First-principles data

1. Ti$_{3}$VPdSi$_{3}$ [Pm, No. 6], neutral vanadium on the palladium site, 32-atom cell: r2SCAN average outward relaxation of the first-neighbor shell around the defect -0.047 Å, maximum displacement of a host atom from its unrelaxed position 0.510 Å
2. NiSe (nickel(II) selenide) [P6$_{3}$/m, No. 176], (0001) surface plane, 3.7 Å film: r2SCAN surface energy γ 0.4 J m⁻²